Computed values

At the r2SCAN level, a B-on-C substitution (site 2 of 2) in Hf4Ti2Al3C3 (No. 15) (1 out of 6) shows a substitution energy of 1.45 eV. At the r2SCAN level, Mg8Ga2SnPb (No. 139) shows a density of states within about 0.4 eV of the Fermi level of 0.328 states/eV per atom, a shear modulus (Hill average) of 28.09 GPa, a Young's modulus (Hill average) of 69.74 GPa, an energy of mixing from Mg4GaSn and Mg4GaPb in the P4/mmm structure of 0.197 meV/atom, a Poisson's ratio (Hill average) of 0.241 and a longitudinal speed of sound in a polycrystal of 4.668 km/s. According to PBEsol, the (100) surface of RbBi2Br7 (P-1) (14.7 Å film) has an ionization energy of 6.58 eV. At the HSE06 level, a neutral B interstitial in Y3PdIn2Al3 (P31m) (27-atom cell, from the pure elements) (remark: doubtful: it includes the strain energy of another functional's geometry) shows a formation energy of 1.65 eV. According to HSEsol, Zr3Ti3Ta2N2 (No. 69) has a density of states within about 0.4 eV of the Fermi level of 0.518 states/eV per atom. According to optB88-vdW, the (100) surface plane of SrAg3Ga (No. 107) (4.7 Å thick layer) (remark: doubtful) has a work function of 3.65 eV. At the SG4 level, a Cl-on-F substitution in Rb2NbF6 (No. 164) (1 out of 18) shows a density of states within about 0.4 eV of the Fermi level of 0.880 states/eV per atom. According to vdW-DF3-opt1, a thin film exposing the (110) face of MgAuIn (roughly 9 Å in thickness, outermost Au sites occupied by Hg) has a density of states within about 0.2 eV of the Fermi level of 0.461 states/eV per atom. According to LDA, a neutral vacancy on the S sublattice (site 3 of 3) in Ba6PtS5 (No. 12) (supercell of 36 atoms) has a calculated widest gap near the Fermi level of 2.106 eV and a calculated gap between filled and empty levels of 0.220 eV. At the r²SCAN+SOC level, Cs2PoCl2Br4 (No. 139) shows a hole mass (harmonic mean over directions) of 1.954 m_e. At the HSE06 level, a Pt-on-Li substitution in FrLiPo (No. 129) (1 out of 8) shows a lattice constant a of 5.207 Å, a lattice constant c of 8.564 Å, a mean distance from the doped site to its 4 nearest neighbours of 2.900 Å and a change in volume per atom of -0.954 %. According to HSE06, ordered Ta0.5Nb0.5W (No. 123) has a density of states within about 0.2 eV of the Fermi level of 0.638 states/eV per atom and a mean Fermi velocity of 7.322 10⁵ m/s. According to HSE06, a thin film exposing the (110) face of BaCaZn (roughly 11 Å in thickness, outermost Ba sites occupied by La) has a calculated band gap of 0.00 eV. At the PET-OMat-S (machine-learned potential) level, a Cu-on-Ge substitution in Ti5Ge3 (No. 193) (1 out of 12) shows a substitution energy of 2.08 eV. According to r2SCAN, Sc6MgZnO2 (No. 225) has a bulk modulus of 99 GPa. At the r²SCAN+SOC level, the (110) surface plane of Y3PdAg2 (No. 123) (10.0 Å thick layer) shows a work function of 3.27 eV. At the vdW-DF-cx level, a Zr-on-Nb substitution (next to 2 Al, 6 Mo and 6 Nb) in Nb6Mo5Al (No. 12) (1 out of 12) (remark: doubtful: it includes the strain energy of another functional's geometry) shows a substitution energy of 0.15 eV. At the PBEsol level, a neutral native Bi interstitial in Sr8ZnBi5 (No. 82) (supercell of 28 atoms) (remark: doubtful: a label or description may not fit the structure that was computed) shows a density of states within about 0.4 eV of the Fermi level of 0.260 states/eV per atom. At the r2SCAN level, the (11-20) surface plane of ordered Mg0.25Zn0.75Te (No. 156) (4.3 Å thick layer) shows a surface energy of 0.25 J/m2. According to r2SCAN, a Pb-on-Na substitution in NaBaAgSnSe4 (No. 82) (1 out of 4) has a substitution energy of 2.51 eV. According to r2SCAN, ScTaPd6 (No. 123) has a density of states within about 0.4 eV of the Fermi level of 0.459 states/eV per atom. According to r²SCAN+SOC, the (10-10) surface of Sc4RuZnGa2 (R-3m) (5.3 Å film) has a work function of 3.50 eV. At the PBEsol level, RhPd8 (No. 139) (remark: without LO-TO splitting) shows a highest zone-center phonon frequency of 205 cm-1. At the MS1 level, an I-on-Te substitution (next to 1 As and 2 Sb) in SbAsTe3 (No. 62) (1 out of 24) (remark: doubtful: it includes the strain energy of another functional's geometry) shows a substitution energy of 0.20 eV.